{"compound": "ordered Ga0.125Al0.875N", "space_group": "Cm", "system": "point defect Ar_i, ordered alloy", "method": "r²SCAN", "nearest-neighbour Ar–Al distance, charge state +4 [angstrom]": 2.39, "nearest-neighbour Ar–Al distance, charge state +2 [angstrom]": 2.24, "nearest-neighbour Ar–N distance, charge state +1 [angstrom]": 2.08, "nearest-neighbour Ar–Al distance, charge state 0 [angstrom]": 2.07}